First-principles data

1. Pb₂Ni₂Np in #139: r²SCAN calculated electronic band gap 0.00 eV